Simulation summary

Calculations on bond scission in CH2* yielding CH* + H* on Si-terminated TaSi2(10-12) after adsorption of an additional 15.7 Si atoms nm⁻² (lateral cell area: 1.53 nm²) with rev-vdW-DF2 (remark: this method missed its lab check on clean surfaces' barriers; the surface itself rearranges; the layer rearranges into a higher form than its reference, and a lower one may exist; an adsorbed state may be short-lived; the layer has a lower arrangement that the search missed; the barrier may be too high, as the path starts above the reactants' lowest state; the layer is metastable; only an estimate, as no saddle converged) yield a reverse activation barrier from the separately adsorbed products of 1.48 eV.
With r2SCAN+rVV10//rev-vdW-DF2, we obtain for the reaction WCl6* + Si* → WCl5* + SiCl* on Si-terminated tetragonal WSi2(112) precovered with 14.5 Si per nm² (1.24 nm² cell) (remark: the same calculation in rev-vdW-DF2 missed its lab check on clean surfaces' barriers; the surface itself rearranges; the layer rearranges into a lower form than its reference; the search may have missed a lower arrangement of the layer) a reverse activation barrier from the separately adsorbed products of 2.65 eV.